{"compound": "4H-SiC", "space_group": "P63mc", "system": "interstitial C, net spin 2 μB at charge 0 and 1 μB at charge -1, in a metastable form at charge -1", "method": "DFT-r2SCAN", "remark": "the spin is unsure; such values missed their lab check", "Franck–Condon relaxation energy in charge state 0 after a vertical transition from charge state -1 [eV]": 0.32, "S (q = 0, from the q = -1 geometry)": 3.9, "ħΩ (charge 0, 0/-1 configuration coordinate) [meV]": 73, "Franck–Condon relaxation energy in charge state -1 after a vertical transition from charge state 0 [eV]": 0.29, "S (q = -1, from the q = 0 geometry)": 3.5, "ħΩ (charge -1, 0/-1 configuration coordinate) [meV]": 71}
{"compound": "Si-I", "system": "Pt at a substitutional site adjacent to Ga at a substitutional site (PtSi–GaSi), overall spin moment 0 μB when the defect charge is +1, 1 μB when it is 0", "method": "DFT-HSE06", "remark": "such values missed their lab check", "Franck–Condon relaxation energy in charge state +1 after a vertical transition from charge state 0 [eV]": 0.14, "S (q = +1, from the q = 0 geometry)": 11, "ħΩ (charge +1, +1/0 configuration coordinate) [meV]": 13, "Franck–Condon relaxation energy in charge state 0 after a vertical transition from charge state +1 [eV]": 0.14, "S (q = 0, from the q = +1 geometry)": 11, "ħΩ (charge 0, +1/0 configuration coordinate) [meV]": 13}
{"compound": "monoclinic HfO2", "space_group": "P2_1/c", "system": "Sr-for-Hf substitution (SrHf), total magnetic moment 2 μB for q = +2 and 1 μB for q = +1, metastable configuration at q = +1", "method": "DD-r2SCAN", "remark": "from an extrapolated curve; such values missed their lab check", "Franck–Condon relaxation energy in charge state +2 after a vertical transition from charge state +1 [eV]": 1.26, "S (q = +2, from the q = +1 geometry)": 35}
{"compound": "beta-Si3N4", "space_group": "P63/m", "system": "Fe on Si's site, net spin 5 μB at charge -1 and 4 μB at charge -2", "method": "DFT-HSE06", "remark": "such values missed their lab check", "Franck–Condon relaxation energy in charge state -1 after a vertical transition from charge state -2 [eV]": 0.61, "S (q = -1, from the q = -2 geometry)": 6.7, "ħΩ (charge -1, -1/-2 configuration coordinate) [meV]": 80, "Franck–Condon relaxation energy in charge state -2 after a vertical transition from charge state -1 [eV]": 0.59, "S (q = -2, from the q = -1 geometry)": 6.7, "ħΩ (charge -2, -1/-2 configuration coordinate) [meV]": 77}